{"formula": "layer of germanium 30 nm thick, doped with 4×10²⁰ cm⁻³ gallium on a substrate with 1×10¹⁸ cm⁻³ phosphorus and annealed at 850 °C for 0.003 s", "xc": "VASP (LDA)", "surface active concentration C_act [10¹⁹ cm⁻³]": 38.1}